binary-encounter-Bethe (BEB) theory on Hartree-Fock orbitals with an ωB97M-V threshold predicts that gaseous Zr(CH2tBu)Cl3 (name: trichloro(neopentyl)zirconium) (remark: not checked against measurements; Hartree-Fock's electronic state may differ from DFT's) has a total electron-impact ionization cross section Q_ion(70 eV) of 25.3 Å², a total electron-impact ionization cross section Q_ion(100 eV) of 24.6 Å², a total electron-impact ionization cross section Q_ion(200 eV) of 19.4 Å², a total electron-impact ionization cross section Q_ion(500 eV) of 11.3 Å² and a total electron-impact ionization cross section Q_ion(1000 eV) of 6.85 Å².
binary-encounter-Bethe (BEB) theory on Hartree-Fock orbitals with an ωB97M-V threshold predicts that gaseous Ga(acac) (name: (acetylacetonato)gallium) (remark: not checked against measurements) has a total electron-impact ionization cross section Q_ion(70 eV) of 16.3 Å², a total electron-impact ionization cross section Q_ion(100 eV) of 16.2 Å², a total electron-impact ionization cross section Q_ion(200 eV) of 13.4 Å², a total electron-impact ionization cross section Q_ion(500 eV) of 8.22 Å² and a total electron-impact ionization cross section Q_ion(1000 eV) of 5.12 Å².
binary-encounter-Bethe (BEB) theory on Hartree-Fock orbitals with an ωB97M-V threshold gives gaseous AsF (name: arsenic monofluoride) (remark: not checked against measurements) a total electron-impact ionization cross section Q_ion(70 eV) of 4.58 Å², a total electron-impact ionization cross section Q_ion(100 eV) of 4.45 Å², a total electron-impact ionization cross section Q_ion(200 eV) of 3.58 Å², a total electron-impact ionization cross section Q_ion(500 eV) of 2.14 Å² and a total electron-impact ionization cross section Q_ion(1000 eV) of 1.31 Å².
binary-encounter-Bethe (BEB) theory on Hartree-Fock orbitals with an ωB97M-V threshold predicts that gaseous AlCl(OSiMe3) (name: chloro(trimethylsiloxo)aluminium) (remark: not checked against measurements) has a total electron-impact ionization cross section Q_ion(70 eV) of 18.7 Å², a total electron-impact ionization cross section Q_ion(100 eV) of 18.0 Å², a total electron-impact ionization cross section Q_ion(200 eV) of 14.1 Å², a total electron-impact ionization cross section Q_ion(500 eV) of 8.16 Å² and a total electron-impact ionization cross section Q_ion(1000 eV) of 4.92 Å².